Calculated properties

* clean W(100) surface, one impact of a neutral 25 eV He atom, incidence ⊥ surface, top-layer W 1.08 Å off the incident axis, another W 1.44 Å off it at depth 1.5 Å, slab T = 0 K, depth from the top host atom (+ below, − above): r²SCAN molecular dynamics (remark: one trajectory, not a mean) projectile KE after 39.8 fs 20.51 eV
* clean Pt(111) surface, one impact of a neutral 6.8 eV Xe atom, incident axis tilted 30° from the surface normal, two top-layer Pt atoms 1.27 and 1.59 Å off axis, slab T = 0 K, depth from the top host atom (+ below, − above): r²SCAN molecular dynamics (remark: one trajectory, not a mean) projectile KE after 1.3 fs 6.86 eV, projectile KE after 24 fs 6.91 eV, projectile KE after 44.4 fs 6.88 eV, projectile KE after 65 fs 6.51 eV, projectile KE after 86.9 fs 4.78 eV, projectile KE after 103.1 fs 2.36 eV
* fluorinated monoclinic HfO₂(-111) surface with 18.3 F atoms per nm², one impact of a neutral 35 eV Ar atom, 0° off-normal, 0 K slab, initial line of flight 1.14 Å from F (1.0 Å above z = 0) and 1.30 Å from Hf (0.5 Å below), depth z positive into the slab from the outermost host atom: r²SCAN molecular dynamics (remark: one trajectory, not a mean) projectile KE after 1 fs 35.02 eV, projectile KE after 6 fs 34.91 eV, projectile KE after 11 fs 33.70 eV, projectile KE after 16.3 fs 28.04 eV, projectile KE after 18.5 fs 24.77 eV, projectile KE after 22.2 fs 21.25 eV